{"compound": "Ru(cymene)(tmm) adsorbed on Ru(0001) precovered with 3.8 NH per nm²", "system": "1.59 nm² cell, cymene: p-cymene, tmm: trimethylenemethane", "method": "rev-vdW-DF2", "d_min(C–Ru), adsorbate C to surface Ru [angstrom]": 2.26, "longest intra-adsorbate Ru-C bond length [angstrom]": 2.36, "longest C–C bond in the adsorbed species [angstrom]": 1.53}